Simulation summary

## bare W(110), tris(tert-butoxy)(hydroxy)silane adsorbed on a full inhibitor layer of aniline (bound by aniline → C6H6N* + ½ H2; 2.7 per nm²), 1.48 nm² cell
transition-state theory on optB88-vdW//r2SCAN+rVV10 results
remark: not checked against measurements; with estimated vibrations
Arrhenius activation energy of molecular desorption at 250 °C: 1.20 eV
log10(k_des/s⁻¹) for molecular desorption at 150 °C: 5.4
log10(k_des/s⁻¹) for molecular desorption at 250 °C: 8.1
log10(k_des/s⁻¹) for molecular desorption at 350 °C: 10.0